We ran DFT-PBEsol on cubic spinel zinc indate (remark: doubtful) and found that its average electronic part of the relative permittivity is 4.778 and its directionally averaged long-wavelength refractive index is 2.186.